Relaxed structures from a DFT study of Ga on Si's site near the interface of SiO2 on the polar faces of GaN

They can include metastable forms and reference structures, such as a clean host or a free molecule. Learned potentials proposed many of the starting structures, and made any amorphous part.

A periodic cell (Ga80H6N75O73Si32, charge +1), relaxed in HSE06:
266
Lattice="11.4786 0 0 -0.4415 11.4701 0 0.483 -0.349 25.1699" pbc="T T T"
N 8.501 7.264 0.49
N 9.432 4.223 0.609
N 2.456 8.866 0.588
N 6.295 4.902 0.714
N 3.237 5.731 0.675
N 5.478 8.03 0.746
N 4.655 11.182 0.713
N 1.961 0.509 0.818
N 1.051 3.497 0.815
N 0.174 6.618 0.751
N 10.79 9.616 0.829
N 10.365 1.204 0.901
N 7.256 1.956 0.909
N 7.764 10.375 0.867
N 4.166 2.746 0.999
Ga 8.06 5.469 1.237
Ga 11.159 4.763 1.308
Ga 1.995 7.127 1.31
Ga 10.252 7.838 1.32
Ga 1.132 10.12 1.287
Ga 3.755 0.923 1.438
Ga 9.04 2.46 1.423
Ga 2.805 4.004 1.448
Ga 5.037 6.2 1.378
Ga 7.249 8.573 1.377
Ga 4.167 9.396 1.352
Ga 6.828 0.161 1.464
Ga 0.618 1.712 1.488
Ga 5.933 3.213 1.53
Ga 9.513 10.918 1.511
N 8.103 5.532 3.224
N 11.191 4.779 3.254
N 5.021 6.279 3.307
N 1.944 7.071 3.268
N 10.284 7.821 3.274
N 7.235 8.565 3.307
N 4.16 9.354 3.302
N 1.071 10.109 3.272
N 6.809 0.157 3.392
N 3.719 0.921 3.382
N 0.625 1.713 3.406
N 9.004 2.482 3.37
N 5.913 3.223 3.438
N 2.804 4.01 3.369
N 9.461 10.879 3.424
Ga 9.421 4.282 3.949
Ga 0.162 6.562 3.919
Ga 1.943 0.407 3.988
Ga 10.332 1.207 4.027
Ga 7.245 1.947 4.027
Ga 4.126 2.718 4.023
Ga 1.033 3.51 3.987
Ga 6.361 5.026 3.982
Ga 3.255 5.795 3.972
Ga 8.545 7.286 3.963
Ga 5.463 8.065 3.965
Ga 2.387 8.856 3.952
Ga 10.798 9.59 3.967
Ga 7.689 10.344 4.008
Ga 4.597 11.121 4.018
N 1.924 0.409 5.93
N 1.024 3.493 5.913
N 9.41 4.275 5.894
N 6.343 5.029 5.921
N 3.264 5.789 5.904
N 0.161 6.546 5.874
N 8.54 7.297 5.909
N 5.464 8.067 5.916
N 2.383 8.855 5.904
N 10.786 9.585 5.909
N 7.674 10.345 5.946
N 10.32 1.192 5.965
N 7.214 1.947 5.951
N 4.111 2.724 5.96
N 4.583 11.119 5.958
Ga 8.979 2.483 6.543
Ga 11.18 4.758 6.539
Ga 1.939 7.064 6.518
Ga 10.306 7.817 6.546
Ga 6.797 0.158 6.586
Ga 3.68 0.922 6.57
Ga 0.626 1.703 6.575
Ga 5.894 3.245 6.565
Ga 2.777 4.021 6.563
Ga 8.089 5.529 6.601
Ga 5.02 6.29 6.589
Ga 7.224 8.568 6.592
Ga 4.146 9.332 6.591
Ga 1.05 10.108 6.595
Ga 9.454 10.847 6.56
N 1.95 7.063 8.439
N 6.794 0.158 8.529
N 3.665 0.921 8.51
N 0.633 1.69 8.525
N 8.951 2.475 8.463
N 5.87 3.249 8.503
N 2.738 4.03 8.494
N 11.165 4.735 8.474
N 5.015 6.287 8.54
N 10.29 7.815 8.491
N 7.224 8.572 8.544
N 9.464 10.831 8.499
N 8.058 5.523 8.556
N 4.153 9.329 8.553
N 1.043 10.11 8.56
Ga 10.295 1.193 9.023
Ga 0.182 6.538 9.015
Ga 7.191 1.968 9.131
Ga 4.072 2.748 9.059
Ga 9.399 4.238 9.139
Ga 4.57 11.15 9.123
Ga 1.931 0.414 9.238
Ga 0.999 3.481 9.195
Ga 3.238 5.79 9.182
Ga 8.54 7.297 9.203
Ga 5.485 8.04 9.217
Ga 2.359 8.812 9.154
Ga 10.772 9.56 9.215
Ga 7.702 10.359 9.172
Ga 6.287 5.002 9.25
N 10.253 1.201 10.896
N 4 2.776 10.935
N 0.234 6.535 10.879
N 7.139 1.972 11.072
N 9.373 4.218 11.072
N 3.243 5.782 11.097
N 2.395 8.815 11.099
N 7.76 10.383 11.111
N 4.547 11.168 11.089
N 0.911 3.449 11.21
N 8.527 7.279 11.171
N 5.498 8.063 11.228
N 10.801 9.498 11.237
N 1.944 0.419 11.293
N 6.226 4.973 11.257
Ga 4.15 9.362 11.475
Ga 11.116 4.86 11.621
Ga 6.812 0.173 11.685
Ga 3.766 1.064 11.731
Ga 0.452 1.591 11.696
Ga 8.935 2.427 11.665
Ga 5.731 3.132 11.711
Ga 10.36 7.611 11.678
Ga 9.553 10.921 11.681
Ga 2.734 4.016 11.782
Ga 8.031 5.462 11.768
Ga 1.911 7.013 11.787
Ga 7.287 8.629 11.87
Ga 1.101 10.04 11.918
Ga 4.918 6.284 11.977
O 10.618 6.054 13.072
O 10.932 0.32 13.19
O 4.876 2.035 13.174
H 2.758 3.949 13.309
H 1.691 6.912 13.296
O 8.914 1.975 13.417
O 6.168 11.262 13.405
O 8.174 5.304 13.555
O 7.42 8.926 13.66
O 1.397 9.692 13.659
O 4.737 6.406 13.8
Si 9.789 0.914 14.248
Si 9.586 5.576 14.252
Si 7.048 10.334 14.372
O 8.449 11.119 14.736
Si 4.92 2.389 14.782
O 6.003 3.609 14.879
O 3.487 10.575 14.91
O 10.115 4.242 14.966
O 3.056 8.022 14.998
Si 2.304 9.449 14.951
Si 3.866 6.635 15.144
O 3.455 2.845 15.284
O 2.782 5.418 15.315
O 9.567 6.805 15.303
O 10.528 1.661 15.47
O 5.388 1.144 15.679
O 0.933 3.456 15.67
O 6.053 10.187 15.653
Si 10.845 3.182 15.934
Si 2.451 3.952 15.903
Si 4.691 11.027 15.904
O 7.294 5.809 16.031
Si 6.717 4.281 16.171
O 1.424 9.583 16.288
Si 8.438 6.909 16.44
O 4.708 6.716 16.57
O 7.856 3.275 16.703
O 8.086 8.478 16.666
O 10.356 9.892 16.787
O 5.57 4.382 17.314
Si 0.33 9.543 17.442
O 4.196 10.764 17.413
O 10.298 3.322 17.473
O 2.601 4.002 17.489
Si 8.903 9.638 17.459
O 7.964 10.936 17.668
Si 5.18 5.856 17.881
O 9.014 6.43 17.874
Si 8.768 3.166 18.042
O 0.239 8.047 18.116
O 0.742 10.681 18.536
O 6.504 6.35 18.734
O 8.511 1.779 18.811
Si 4.778 -0.169 18.923
Si 2.63 4.776 18.881
O 3.96 5.706 18.932
Si 7.898 0.297 18.974
O 9.307 9.212 18.981
O 6.31 0.289 19.14
O 3.89 1.182 19.1
O 8.306 4.312 19.105
O 1.309 5.705 19.085
Si 8.049 5.911 19.063
Si 0.851 7.232 19.374
O 2.182 8.039 19.745
O 3.877 10.1 19.919
O 2.687 3.58 19.955
Si 1.099 -0.266 20.074
Si 3.075 2.034 20.212
O 1.662 1.228 20.349
Si 9.337 10.109 20.332
O 8.033 11.051 20.321
O 8.558 6.573 20.449
O 10.584 11.114 20.509
O 11.219 7.117 20.621
Si 2.748 9.216 20.7
O 1.498 10.203 21.008
Si 9.724 7.36 21.232
O 9.403 8.93 21.435
O 4.063 2.166 21.492
O 3.173 8.423 22.017
O 5.22 0.03 22.497
Si 4.82 1.56 22.764
O 9.656 6.791 22.799
O 11.046 4.189 23.227
O 2.437 5.077 23.34
Ga 0.73 5.459 23.373
O 6.112 2.252 23.476
O 4.963 4.491 23.471
O 8.377 4.379 23.567
O 6.974 6.605 23.647
O 1.132 1.08 23.707
O 9.654 2.058 23.712
O 5.292 9.049 23.681
O 2.27 10.347 23.73
O 7.799 -0.257 23.804
O 4.327 6.918 23.846
O 8.124 8.665 23.81
Ga 3.247 8.821 23.752
O 9.923 10.565 23.846
O 3.643 1.436 23.927
Ga 6.628 3.98 23.937
Si 8.541 7.104 23.93
Ga 5.605 10.861 23.933
Si 9.733 3.624 23.98
Ga 10.889 0.811 24.102
Si 3.824 5.38 24.066
Si 2.462 0.356 24.212
Si 5.784 7.596 24.179
Si 8.444 10.168 24.274
O 0.486 6.803 24.554
H 1.576 3.021 24.972
H 11.185 9.36 24.985
H 7.724 1.553 25.056
H 4.65 2.362 25.152

A periodic cell (Ga80H6N75O73Si32, net moment 1 μB), relaxed in HSE06:
266
Lattice="11.4786 0 0 -0.4415 11.4701 0 0.483 -0.349 25.1699" pbc="T T T"
H 4.177 2.662 -0.001
N 8.476 7.206 0.49
N 9.404 4.164 0.705
N 5.426 8.002 0.744
N 4.606 11.104 0.7
N 1.933 0.41 0.844
N 6.266 4.879 0.767
N 3.241 5.702 0.784
N 0.139 6.449 0.762
N 10.754 9.547 0.825
N 10.358 1.163 0.884
N 7.227 1.919 0.912
N 1.042 3.438 0.853
N 7.726 10.34 0.879
N 4.144 2.682 1.017
N 2.374 8.765 1.081
Ga 8.041 5.425 1.26
Ga 10.283 7.72 1.266
Ga 7.23 8.528 1.348
Ga 6.781 0.116 1.422
Ga 3.732 0.853 1.438
Ga 9.018 2.407 1.426
Ga 11.14 4.705 1.376
Ga 5.021 6.187 1.423
Ga 1.868 6.942 1.427
Ga 4.176 9.357 1.394
Ga 1.034 10.089 1.401
Ga 0.61 1.66 1.478
Ga 5.911 3.177 1.54
Ga 2.795 3.948 1.474
Ga 9.479 10.866 1.476
N 11.164 4.701 3.335
N 8.081 5.484 3.259
N 10.27 7.761 3.262
N 7.211 8.518 3.301
N 6.772 0.114 3.38
N 3.692 0.871 3.396
N 0.607 1.66 3.41
N 8.977 2.419 3.383
N 2.787 3.955 3.402
N 5.003 6.243 3.356
N 1.905 6.997 3.376
N 4.142 9.309 3.355
N 1.024 10.068 3.359
N 9.436 10.829 3.41
N 5.891 3.179 3.456
Ga 1.919 0.37 4.016
Ga 10.312 1.152 4.021
Ga 7.219 1.893 4.023
Ga 4.108 2.666 4.033
Ga 1.013 3.451 4.011
Ga 9.391 4.22 3.966
Ga 6.342 4.982 3.998
Ga 3.243 5.736 4.011
Ga 0.113 6.494 3.956
Ga 8.527 7.244 3.953
Ga 5.453 8.024 3.989
Ga 2.361 8.801 3.981
Ga 10.746 9.526 3.979
Ga 7.658 10.303 3.983
Ga 4.575 11.081 4.03
N 1.007 3.447 5.942
N 9.383 4.231 5.918
N 6.322 4.99 5.942
N 3.247 5.745 5.942
N 0.129 6.505 5.917
N 8.518 7.262 5.915
N 5.446 8.031 5.944
N 2.361 8.816 5.937
N 10.754 9.542 5.927
N 7.651 10.309 5.938
N 1.903 0.373 5.957
N 10.301 1.15 5.97
N 7.192 1.905 5.958
N 4.092 2.683 5.978
N 4.562 11.083 5.976
Ga 8.957 2.441 6.544
Ga 1.916 7.023 6.53
Ga 6.778 0.119 6.586
Ga 3.661 0.885 6.582
Ga 0.601 1.663 6.588
Ga 5.876 3.206 6.568
Ga 2.757 3.978 6.579
Ga 11.155 4.713 6.551
Ga 8.069 5.494 6.604
Ga 5.003 6.253 6.605
Ga 10.277 7.778 6.562
Ga 7.208 8.535 6.593
Ga 4.126 9.296 6.602
Ga 1.023 10.068 6.601
Ga 9.427 10.81 6.558
N 6.777 0.129 8.536
N 3.647 0.892 8.524
N 0.612 1.661 8.54
N 8.933 2.447 8.47
N 5.853 3.223 8.511
N 2.717 4.003 8.511
N 11.146 4.704 8.491
N 1.935 7.035 8.455
N 10.269 7.788 8.508
N 9.444 10.804 8.504
N 8.041 5.498 8.565
N 4.998 6.262 8.558
N 7.208 8.547 8.551
N 4.136 9.303 8.571
N 1.022 10.082 8.572
Ga 10.274 1.165 9.025
Ga 0.165 6.51 9.015
Ga 7.175 1.941 9.128
Ga 4.054 2.722 9.057
Ga 9.379 4.212 9.142
Ga 4.554 11.124 9.127
Ga 1.91 0.388 9.241
Ga 0.979 3.451 9.205
Ga 3.221 5.763 9.191
Ga 8.52 7.272 9.208
Ga 5.47 8.016 9.222
Ga 2.341 8.786 9.159
Ga 10.751 9.535 9.219
Ga 7.685 10.332 9.173
Ga 6.273 4.978 9.252
N 10.234 1.184 10.898
N 3.981 2.763 10.931
N 0.225 6.52 10.878
N 7.128 1.958 11.069
N 9.357 4.206 11.08
N 3.228 5.765 11.111
N 2.38 8.799 11.107
N 7.747 10.366 11.114
N 4.534 11.153 11.1
N 0.893 3.429 11.225
N 8.512 7.265 11.175
N 5.486 8.051 11.235
N 10.786 9.486 11.248
N 1.928 0.406 11.292
N 6.214 4.962 11.262
Ga 4.135 9.346 11.479
Ga 11.102 4.848 11.617
Ga 6.802 0.162 11.676
Ga 3.748 1.052 11.716
Ga 0.432 1.572 11.714
Ga 8.921 2.414 11.662
Ga 5.718 3.125 11.697
Ga 10.348 7.597 11.677
Ga 9.54 10.908 11.68
Ga 2.718 3.997 11.788
Ga 8.018 5.451 11.774
Ga 1.895 6.998 11.793
Ga 7.276 8.614 11.873
Ga 1.089 10.031 11.913
Ga 4.906 6.273 11.977
O 10.608 6.077 13.055
O 10.954 0.347 13.185
O 4.885 2.087 13.159
H 2.738 3.929 13.315
H 1.672 6.917 13.304
O 8.919 1.985 13.42
O 6.191 11.271 13.402
O 8.171 5.326 13.565
O 7.426 8.924 13.662
O 1.386 9.728 13.661
O 4.731 6.431 13.798
Si 9.806 0.932 14.245
Si 9.592 5.598 14.243
Si 7.072 10.339 14.366
O 8.482 11.118 14.713
Si 4.954 2.475 14.751
O 6.019 3.708 14.838
O 3.531 10.632 14.809
O 10.155 4.254 14.909
Si 2.335 9.515 14.925
O 3.07 8.079 14.973
Si 3.862 6.682 15.137
O 3.499 2.902 15.3
O 2.776 5.466 15.317
O 9.596 6.818 15.3
O 10.537 1.687 15.47
O 5.481 1.22 15.589
O 0.964 3.466 15.643
O 6.069 10.224 15.645
Si 4.726 11.116 15.807
Si 10.873 3.214 15.906
Si 2.468 3.994 15.907
O 7.288 5.91 16.01
Si 6.727 4.375 16.137
O 1.5 9.694 16.284
Si 8.46 6.98 16.424
O 4.698 6.779 16.561
O 8.154 8.561 16.619
O 7.881 3.377 16.656
O 10.418 9.99 16.733
O 5.574 4.447 17.278
O 4.161 10.974 17.297
O 10.325 3.41 17.432
Si 0.372 9.597 17.409
Si 8.971 9.723 17.415
O 2.588 4.045 17.493
O 8.029 11.018 17.602
Si 5.171 5.911 17.868
O 9.005 6.503 17.864
Si 8.793 3.256 17.998
O 0.234 8.069 17.985
O 0.772 10.679 18.563
O 8.574 1.859 18.749
O 6.492 6.409 18.71
Si 4.825 -0.001 18.806
Si 7.962 0.379 18.906
Si 2.613 4.835 18.883
O 3.952 5.757 18.914
O 9.371 9.303 18.935
O 6.37 0.4 19.015
O 3.957 1.332 19.117
O 8.304 4.378 19.068
O 1.299 5.773 19.053
Si 8.037 5.977 19.051
Si 0.803 7.298 19.3
O 2.129 8.153 19.611
O 3.944 10.189 19.678
O 2.685 3.653 19.968
Si 1.159 -0.247 20.098
Si 3.076 2.111 20.239
O 1.677 1.271 20.304
Si 9.367 10.153 20.319
O 8.097 11.144 20.254
O 8.521 6.624 20.436
O 11.143 7.235 20.491
Si 2.873 9.295 20.476
O 10.661 11.087 20.569
O 1.676 10.281 21.002
Si 9.699 7.401 21.227
O 9.335 8.969 21.406
O 3.982 2.212 21.573
O 3.545 8.529 21.689
O 5.288 0.082 22.411
Si 4.794 1.551 22.79
O 9.593 6.801 22.763
Ga 2.624 8.423 23.188
O 5.999 2.353 23.524
O 4.983 4.706 23.522
O 1.067 7.637 23.501
O 5.587 8.97 23.474
O 1.181 0.607 23.598
O 9.955 2.217 23.611
O 11.054 4.64 23.552
O 2.336 5.017 23.627
O 8.39 4.37 23.651
O 6.918 6.572 23.688
O 8.196 8.638 23.843
O 9.824 10.61 23.831
O 7.689 -0.259 23.891
Ga 0.771 5.922 23.942
Si 8.494 7.066 23.919
Ga 5.484 10.71 23.854
O 3.648 1.245 23.958
Si 9.835 3.749 24.048
Ga 6.611 4.056 23.972
O 4.108 7.048 23.958
O 2.638 10.07 23.978
Ga 10.937 0.794 24.074
Si 2.536 0.089 24.234
Si 3.752 5.421 24.174
Si 5.694 7.582 24.157
Si 8.369 10.163 24.274
H 1.573 3.093 25.002
H 11.217 9.275 24.974
H 7.666 1.517 25.06

A periodic cell (Ga80H6N75O73Si32, charge -1), relaxed in HSE06:
266
Lattice="11.4786 0 0 -0.4415 11.4701 0 0.483 -0.349 25.1699" pbc="T T T"
H 4.161 2.718 0.001
N 8.472 7.207 0.512
N 2.335 8.808 0.63
N 9.383 4.178 0.739
N 5.422 8.002 0.741
N 4.59 11.111 0.661
N 6.257 4.882 0.78
N 3.233 5.724 0.773
N 0.132 6.462 0.768
N 10.732 9.567 0.829
N 1.91 0.479 0.874
N 10.319 1.186 0.94
N 7.202 1.921 0.928
N 1.017 3.467 0.894
N 7.724 10.348 0.87
N 4.124 2.718 1.017
Ga 10.284 7.738 1.248
Ga 8.024 5.441 1.276
Ga 1.884 7.061 1.33
Ga 7.211 8.54 1.339
Ga 4.07 9.335 1.286
Ga 1.066 10.086 1.296
Ga 6.76 0.107 1.407
Ga 3.721 0.879 1.397
Ga 11.13 4.736 1.389
Ga 5.003 6.198 1.409
Ga 0.576 1.695 1.515
Ga 8.982 2.426 1.459
Ga 5.89 3.186 1.548
Ga 2.769 3.989 1.472
Ga 9.472 10.878 1.493
N 8.066 5.497 3.276
N 1.901 7.029 3.319
N 10.259 7.776 3.259
N 7.199 8.531 3.299
N 4.113 9.316 3.288
N 1.025 10.076 3.302
N 6.759 0.118 3.372
N 3.686 0.887 3.377
N 0.587 1.675 3.445
N 8.955 2.435 3.415
N 2.772 3.972 3.408
N 11.148 4.717 3.354
N 4.992 6.252 3.352
N 9.424 10.84 3.427
N 5.876 3.19 3.466
Ga 0.12 6.518 3.921
Ga 8.52 7.262 3.944
Ga 5.426 8.045 3.948
Ga 2.349 8.817 3.938
Ga 10.755 9.54 3.948
Ga 1.912 0.37 3.978
Ga 10.294 1.163 4.028
Ga 7.196 1.896 4.024
Ga 4.09 2.677 4.022
Ga 1.001 3.469 4.014
Ga 9.378 4.238 3.975
Ga 6.325 4.996 3.995
Ga 3.221 5.765 3.979
Ga 7.646 10.311 3.976
Ga 4.554 11.076 3.988
N 1.898 0.378 5.94
N 1 3.458 5.95
N 9.373 4.241 5.931
N 6.311 4.998 5.946
N 3.236 5.757 5.926
N 0.126 6.517 5.902
N 8.511 7.272 5.915
N 5.434 8.043 5.924
N 2.354 8.825 5.915
N 10.751 9.552 5.913
N 7.641 10.317 5.939
N 10.289 1.158 5.982
N 7.179 1.911 5.963
N 4.083 2.691 5.976
N 4.552 11.087 5.954
Ga 8.945 2.448 6.54
Ga 11.15 4.728 6.539
Ga 1.908 7.035 6.51
Ga 10.274 7.788 6.543
Ga 9.421 10.813 6.545
Ga 6.763 0.123 6.574
Ga 3.654 0.889 6.562
Ga 0.597 1.667 6.57
Ga 5.864 3.213 6.562
Ga 2.753 3.99 6.566
Ga 8.059 5.506 6.598
Ga 4.99 6.266 6.584
Ga 7.196 8.542 6.576
Ga 4.115 9.304 6.579
Ga 1.019 10.076 6.577
N 1.93 7.04 8.442
N 6.77 0.132 8.533
N 3.645 0.896 8.516
N 0.609 1.664 8.532
N 8.926 2.45 8.471
N 5.848 3.225 8.511
N 2.718 4.006 8.508
N 11.143 4.71 8.486
N 4.992 6.266 8.548
N 10.265 7.793 8.501
N 7.202 8.551 8.544
N 9.438 10.805 8.5
N 8.035 5.504 8.565
N 4.131 9.308 8.56
N 1.018 10.086 8.56
Ga 10.271 1.167 9.012
Ga 0.161 6.516 9.001
Ga 7.169 1.944 9.125
Ga 4.051 2.724 9.056
Ga 9.375 4.216 9.13
Ga 2.335 8.79 9.14
Ga 4.55 11.127 9.118
Ga 1.908 0.39 9.223
Ga 0.977 3.455 9.187
Ga 6.267 4.981 9.242
Ga 3.216 5.768 9.178
Ga 8.515 7.278 9.199
Ga 5.465 8.02 9.206
Ga 10.749 9.539 9.204
Ga 7.679 10.335 9.163
N 10.234 1.182 10.89
N 3.985 2.759 10.937
N 0.223 6.52 10.868
N 7.127 1.957 11.072
N 9.357 4.205 11.069
N 3.227 5.765 11.103
N 2.376 8.798 11.09
N 7.745 10.367 11.11
N 4.535 11.15 11.102
N 0.895 3.429 11.212
N 8.511 7.268 11.177
N 5.486 8.05 11.228
N 10.789 9.485 11.245
N 1.929 0.405 11.283
N 6.215 4.957 11.257
Ga 4.13 9.34 11.462
Ga 11.103 4.844 11.602
Ga 6.801 0.16 11.679
Ga 3.747 1.047 11.715
Ga 0.435 1.573 11.695
Ga 8.922 2.414 11.655
Ga 5.719 3.12 11.707
Ga 10.349 7.597 11.664
Ga 9.54 10.908 11.67
Ga 2.716 3.997 11.782
Ga 8.02 5.449 11.767
Ga 1.894 6.999 11.78
Ga 7.273 8.619 11.874
Ga 1.094 10.032 11.907
Ga 4.91 6.27 11.961
O 10.623 6.051 13.053
O 10.963 0.34 13.175
O 4.883 2.072 13.182
H 2.729 3.931 13.311
H 1.674 6.932 13.293
O 6.652 -0.157 13.418
O 8.948 2 13.418
O 8.185 5.307 13.556
O 7.411 8.948 13.664
O 1.449 9.751 13.651
O 4.764 6.402 13.786
Si 9.827 0.936 14.239
Si 9.602 5.586 14.24
Si 7.078 10.366 14.376
O 8.499 11.13 14.719
Si 4.955 2.447 14.78
O 6.045 3.661 14.864
O 3.119 8.073 14.942
Si 2.368 9.503 14.932
O 3.551 10.63 14.891
O 10.149 4.259 14.953
Si 3.901 6.673 15.124
O 3.503 2.912 15.311
O 2.799 5.476 15.314
O 9.605 6.829 15.274
O 10.574 1.687 15.457
O 5.441 1.207 15.671
O 0.975 3.491 15.674
O 6.098 10.246 15.672
Si 10.886 3.209 15.927
Si 2.485 4.012 15.923
Si 4.735 11.094 15.905
O 7.341 5.857 16.015
Si 6.761 4.331 16.157
O 1.513 9.633 16.279
Si 8.494 6.95 16.43
O 4.755 6.771 16.537
O 8.163 8.524 16.65
O 7.896 3.32 16.689
O 10.456 9.89 16.779
O 5.609 4.439 17.292
O 4.211 10.867 17.403
O 10.339 3.362 17.458
O 2.626 4.085 17.504
Si 0.436 9.596 17.456
Si 9 9.668 17.456
O 8.082 10.984 17.642
Si 5.237 5.922 17.855
O 9.079 6.463 17.852
Si 8.809 3.215 18.033
O 0.425 8.13 18.166
O 0.817 10.78 18.503
O 6.569 6.418 18.68
O 8.575 1.825 18.794
Si 4.855 -0.123 18.933
Si 2.702 4.854 18.906
O 4.028 5.794 18.91
Si 7.99 0.329 18.954
O 9.385 9.239 18.973
O 6.402 0.319 19.077
O 8.339 4.363 19.082
O 1.4 5.787 19.124
Si 8.105 5.971 19.052
O 3.98 1.219 19.2
Si 0.93 7.302 19.477
O 4.003 10.09 19.856
Si 1.175 -0.166 20.046
O 2.836 3.656 19.959
O 2.23 8.081 19.992
O 1.652 1.367 20.265
Si 3.116 2.097 20.263
Si 9.415 10.12 20.34
O 8.124 11.088 20.295
O 8.57 6.635 20.431
O 10.674 11.115 20.496
O 11.187 7.159 20.555
Si 2.885 9.341 20.788
O 1.675 10.409 20.974
Si 9.752 7.371 21.27
O 9.439 8.954 21.441
O 3.989 2.184 21.614
O 3.412 8.813 22.176
O 5.306 0.052 22.403
Si 4.824 1.517 22.816
O 9.608 6.739 22.776
O 6.066 2.276 23.54
O 4.938 4.514 23.541
O 0.925 7.584 23.451
O 5.718 8.962 23.498
O 11.061 4.558 23.58
O 2.337 5.01 23.632
O 9.759 2.213 23.671
O 8.374 4.425 23.681
O 6.961 6.569 23.687
Ga 2.42 8.556 23.68
O 1.126 1.226 23.803
O 8.326 8.634 23.84
O 1.811 10.279 23.826
Ga 5.561 10.702 23.829
O 9.887 10.664 23.85
O 7.758 -0.26 23.854
Ga 0.755 5.885 23.934
O 4.249 6.924 23.873
Si 8.526 7.047 23.936
O 3.684 1.198 23.978
Ga 6.611 4.015 23.989
Ga 10.87 0.889 24.13
Si 9.792 3.754 24.085
Si 5.726 7.555 24.146
Si 3.775 5.379 24.151
Si 2.354 0.31 24.263
Si 8.431 10.165 24.268
H 1.515 3.062 25.041
H 11.186 9.31 24.978
H 7.661 1.538 25.073
